nickel beryllium phosphide Ni2BeP in Fm-3m by DFT (r2SCAN) -> D_calc 6.78 g/cm3, decomposition energy ΔEd (compound minus competing phases) 149 meV per atom, E_coh 4.45 eV per atom, total density of states (TDOS) at EF 0.38 per eV per atom
CuPt-ordered Ga2AsP in R3m by DFT (r2SCAN) -> D_calc 4.74 g/cm3, decomposition energy ΔEd (compound minus competing phases) 10 meV per atom, E_coh 3.46 eV per atom
PbTa2S3 in P-6m2 by r2SCAN+rVV10 -> D_calc 9.44 g/cm3, decomposition energy ΔEd (compound minus competing phases) 15 meV per atom, E_coh 5.85 eV per atom, total density of states (TDOS) at EF 0.22 per eV per atom
scandium nickel boride ScNiB2 in Pnma by DFT (r2SCAN) -> D_calc 5.06 g/cm3, decomposition energy ΔEd (compound minus competing phases) 95 meV per atom, E_coh 5.90 eV per atom, total density of states (TDOS) at EF 0.44 per eV per atom
KAu (potassium auride) in Pm-3m by DFT (r2SCAN) -> D_calc 6.48 g/cm3, E_coh 2.44 eV per atom, total density of states (TDOS) at EF 0.02 per eV per atom
GeSnTe2 in R3m by r2SCAN+rVV10 -> D_calc 6.27 g/cm3, decomposition energy ΔEd (compound minus competing phases) 28 meV per atom, E_coh 3.28 eV per atom
manganese iron gallium oxide MnFeGaO4 in Imma by r2SCAN+U -> D_calc 5.37 g/cm3, decomposition energy ΔEd (compound minus competing phases) 47 meV per atom
BaGa2Se6Si in P1 by r2SCAN+rVV10 -> D_calc 4.94 g/cm3, decomposition energy ΔEd (compound minus competing phases) -11 meV per atom, E_coh 3.99 eV per atom [lab value: BaGa2Se6Si (trigonal, R3): density = 4.984 g/cm³ (X-ray density)]
β-hafnium nitride iodide by DFT (PBE) -> D_calc 7.62 g/cm3, decomposition energy ΔEd (compound minus competing phases) 59 meV per atom, E_coh 5.70 eV per atom
Mn4Cu2CdP4 in Pmm2 by DFT (r2SCAN) -> D_calc 5.07 g/cm3, decomposition energy ΔEd (compound minus competing phases) 65 meV per atom, E_coh 3.55 eV per atom, total density of states (TDOS) at EF 0.03 per eV per atom
α-CoV2O6 in C2/m by DFT (r2SCAN) -> D_calc 4.23 g/cm3, E_coh 5.70 eV per atom
nickel manganese silicide Ni2MnSi in Pmmn by DFT (r2SCAN) -> D_calc 7.34 g/cm3, decomposition energy ΔEd (compound minus competing phases) 69 meV per atom, E_coh 4.74 eV per atom, total density of states (TDOS) at EF 0.48 per eV per atom
PuF4 (plutonium(IV) fluoride) in Ccc2 by DFT (r2SCAN) -> D_calc 8.10 g/cm3, decomposition energy ΔEd (compound minus competing phases) -147 meV per atom, E_coh 5.25 eV per atom [lab value: PuF4 (C2/c): density = 7.1 g/cm³]
vanadium technetium iodide VTcI6 in Cc by r2SCAN+rVV10 -> D_calc 5.25 g/cm3, decomposition energy ΔEd (compound minus competing phases) 22 meV per atom, E_coh 3.00 eV per atom
Th7Fe3 intermetallic in P63mc by DFT (PBE) -> D_calc 11.76 g/cm3, decomposition energy ΔEd (compound minus competing phases) -33 meV per atom, E_coh 6.00 eV per atom, total density of states (TDOS) at EF 1.15 per eV per atom
CsNaCd3S4 in R3m by DFT (r2SCAN) -> D_calc 4.27 g/cm3, E_coh 2.82 eV per atom
Ba3PtCd5 intermetallic in C2 by DFT (r2SCAN) -> D_calc 6.99 g/cm3, decomposition energy ΔEd (compound minus competing phases) 36 meV per atom, E_coh 2.35 eV per atom, total density of states (TDOS) at EF 0.70 per eV per atom
nickel manganese chloride NiMn2Cl6 in P2/m by r2SCAN+U+rVV10 -> D_calc 3.33 g/cm3, decomposition energy ΔEd (compound minus competing phases) 30 meV per atom
IrAu3Zn4 intermetallic in Im-3m by DFT (r2SCAN) -> D_calc 14.45 g/cm3, decomposition energy ΔEd (compound minus competing phases) 29 meV per atom, E_coh 3.11 eV per atom, total density of states (TDOS) at EF 0.45 per eV per atom
zirconium tantalum niobium boride Zr2TaNbB4 in Pmm2 by DFT (r2SCAN) -> D_calc 8.37 g/cm3, decomposition energy ΔEd (compound minus competing phases) 49 meV per atom, E_coh 7.10 eV per atom, total density of states (TDOS) at EF 0.33 per eV per atom
VO(AsO4) (vanadyl arsenate) in P4/n by r2SCAN+U -> D_calc 4.08 g/cm3, decomposition energy ΔEd (compound minus competing phases) 6 meV per atom
Bi2GeTe4 in R-3m by r2SCAN+D4 -> D_calc 7.24 g/cm3, decomposition energy ΔEd (compound minus competing phases) 27 meV per atom [lab value: density = 7.512 g/cm³ (trigonal, calculated from X-ray cell)]
SrTcRhSi2 in I-4m2 by DFT (PBEsol) -> D_calc 6.38 g/cm3, total density of states (TDOS) at EF 0.31 per eV per atom
BN2U2 in Cmcm by DFT (r2SCAN) -> D_calc 13.21 g/cm3, E_coh 6.65 eV per atom, total density of states (TDOS) at EF 0.69 per eV per atom